Calculated properties

[HSE06 on r²SCAN+rVV10 geometries] m-Hf₀.₅Zr₀.₅O₂ (space group P21/c) with substitutional La at 3.12% of cation sites and H at 1.56% of anion sites, stress-free, one quasi-random Zr16Hf15LaO63H cell (remark: not checked against measurements): calculated bandgap (counting any defect levels) = 5.38 eV
[DFT (r2SCAN)] Pca2₁ HfO₂ with Si on 6.25% and Sn on 6.25% of the cation sites, stress-free, one quasi-random Hf28Si2Sn2O64 cell (remark: not checked against measurements; the polar phase is strongly distorted): calculated bandgap (counting any defect levels) = 4.73 eV
[HSE06 on r²SCAN+rVV10 geometries] Sr,Mo co-doped antipolar orthorhombic Pbca ZrO₂ with 3.12% Sr and 3.12% Mo on the cation sites, stress-free, one quasi-random Zr30SrMoO64 cell (remark: not checked against measurements): calculated bandgap (counting any defect levels) = 3.11 eV
[HSE06 on r²SCAN+rVV10 geometries] polar orthorhombic (Pca21) Hf0.5Zr0.5O2 with La on 12.5% of the cation sites and compensating vacancies on 3.12% of the O sites, (001) film at 0% biaxial strain, one quasi-random Hf14Zr14La4O62 cell, uniform polarization reversal with oxygen crossing the cation planes, through Pbcm (remark: includes an atom's hop to another site): calculated bandgap (at the transition state) = 4.45 eV
[HSE06 on r²SCAN+rVV10 geometries] vacancy-compensated Sr-doped Pca2₁ Hf₀.₅Zr₀.₅O₂, Sr on 3.12% of cation sites and vacancies on 1.56% of O sites, (001) film at +2% biaxial strain, one quasi-random Zr16Hf15SrO63 cell, uniform polarization reversal with oxygen crossing the cation planes, through Pbcm: calculated bandgap (at the transition state) = 4.63 eV
[HSE06 on r²SCAN+rVV10 geometries] wurtzite-type AlN containing Hf at 6.25% of cation sites and charge-balancing cation vacancies at 2.08% of cation sites, (0001) film at -3% biaxial strain, one quasi-random Al44Hf3N48 cell, lowest unconstrained path found for polarization reversal in 48 formula units: calculated bandgap (at the transition state) = 3.47 eV
[HSE06 on r²SCAN+rVV10 geometries] Nd-substituted m-phase HfO₂ (P21/c) with a Nd cation fraction of 6.25% and a compensating O-vacancy fraction of 1.56%, clamped to the polar phase's (001) plane at -2% biaxial strain, in its own lowest orientation, one quasi-random Hf30Nd2O63 cell (remark: not checked against measurements; 4f levels left out): calculated bandgap (counting any defect levels) = 5.12 eV
[HSE06 on r²SCAN+rVV10 geometries] antipolar orthorhombic (Pbca) Hf0.5Zr0.5O2 with Zn on 3.12% of the cation sites and W on 3.12% of the cation sites, stress-free, one quasi-random Hf15Zr15ZnWO64 cell (remark: not checked against measurements): calculated bandgap (counting any defect levels) = 3.82 eV
[HSE06 on r²SCAN+rVV10 geometries] Pca2₁ ZrO₂ with La on 6.25% and Ta on 6.25% of the cation sites, clamped to the polar phase's (001) plane at 0% biaxial strain, in its own lowest orientation, one quasi-random Zr28La2Ta2O64 cell (remark: not checked against measurements): calculated bandgap (counting any defect levels) = 5.22 eV
[HSE06 on r²SCAN+rVV10 geometries] Pca2₁ HfO₂ with Sc on 9.38% and V on 9.38% of the cation sites, stress-free, one quasi-random Hf26Sc3V3O64 cell (remark: not checked against measurements): calculated bandgap (counting any defect levels) = 2.98 eV
[r²SCAN+rVV10] rock-salt AlN doped with 25 at.% Dy (cation basis), stress-free, one quasi-random Al36Dy12N48 cell (remark: the same calculation in HSE06 missed its lab check; 4f levels left out): calculated bandgap (counting any defect levels) = 2.32 eV
[HSE06 on r²SCAN+rVV10 geometries] wurtzite GaN co-doped with Ca (8.33% of cation sites) and Sn (8.33% of cation sites), stress-free, one quasi-random Ga40Ca4Sn4N48 cell, lowest unconstrained path found for polarization reversal in 48 formula units: calculated bandgap (at the transition state) = 2.36 eV
[r²SCAN+rVV10] Si,Sn co-doped antipolar orthorhombic Pbca HfO₂ with 3.12% Si and 3.12% Sn on the cation sites, stress-free, one quasi-random Hf30SiSnO64 cell (remark: not checked against measurements): calculated bandgap (counting any defect levels) = 4.34 eV
[HSE06 on r²SCAN+rVV10 geometries] polar orthorhombic (Pca21) ZrO2 with Gd on 12.5% of the cation sites and compensating vacancies on 3.12% of the O sites, clamped to the polar phase's (001) plane at 0% biaxial strain, in its own lowest orientation, one quasi-random Zr28Gd4O62 cell (remark: not checked against measurements; 4f levels left out): calculated bandgap (counting any defect levels) = 5.01 eV
[HSE06 on r²SCAN+rVV10 geometries] wurtzite Al₀.₇₅Sc₀.₂₅N co-doped with Zn (4.17% of cation sites) and Zr (4.17% of cation sites), stress-free, one quasi-random Al32Sc12Zr2Zn2N48 cell, lowest unconstrained path found for polarization reversal in 48 formula units: calculated bandgap (at the transition state) = 3.88 eV
[HSE06 on r²SCAN+rVV10 geometries] wurtzite AlN co-doped with Ca (16.7% of cation sites) and Ge (16.7% of cation sites), stress-free, one quasi-random Al32Ca8Ge8N48 cell, uniform polarization reversal through the layered hexagonal structure: calculated bandgap (at the transition state) = 2.58 eV